{"formula": "WCo2Ni", "sg": "P4/mmm", "case": "-1.2% uniaxial strain along [001]", "xc": "BEEF-vdW", "volume [A^3/atom]": 12}
{"formula": "cubic AgAsF₆Rb₂", "sg": "Fm-3m, No. 225", "xc": "r2SCAN", "volume [A^3/atom]": 17}